Simulation summary

According to vdW-DF2, Ni3AuSn2 (space group P63/mmc) (+0.75% biaxial strain in the (0001) plane) has a density of electronic states g(E) within roughly 0.4 eV on either side of the Fermi level of 0.545 states/eV per atom.